Compound & Space group & System & Functional & Result & measured \\
\hline
trigonal NiCoTe3 & P312 & - & r²SCAN+rVV10 & density 8.08 g/cm^3; formation energy with respect to competing phases 27 meV per atom; cohesive energy of the solid 3.67 eV/atom; density of states at the Fermi level 0.47 per eV per atom & - \\
triclinic Li2Ti2VN5 & P-1 & - & DFT-r2SCAN & formation energy from the elements -1.4 eV/atom & - \\
cubic Nb12Mn3Fe & Fm-3 & element: Fe & r²SCAN, calibrated & isomeric shift of the ⁵⁷Fe Mössbauer line -0.17 mm/s & - \\
NiAs-type vanadium monotelluride & - & transition: Néel & HSE06 fit to orders & mean-field Néel temperature T_N from HSE06 energy mapping 965 K; θ_CW (HSE06, fit to magnetic configurations) -788 K; width of the magnon spectrum from mapping HSE06 energies of magnetic orders onto a spin model 171 meV; spin-wave velocity (HSE06, total-energy mapping) 63.5 km/s & VTe (phase not stated): Curie-Weiss temperature = 0 K \\